tetragonal YNbO₄ by RPA@r²SCAN -> E_form -3.39 eV atom⁻¹